With HSE, we obtain for carbon substituted for silicon near the interface of SiO$_{2}$ with the (11$\bar{2}$0) face of 4H-SiC (3.8 Å into the 4H-SiC from interface 1, at a site bonded to 4 C) (remark: one site in one model) a net spin magnetic moment in charge state 0 of 0.00 μ_B, a closest-neighbor bond length of the C atom, to another C, charge state 0 of 1.662 Å and an IAO charge on the carbon atom (q = 0) of -0.76 e.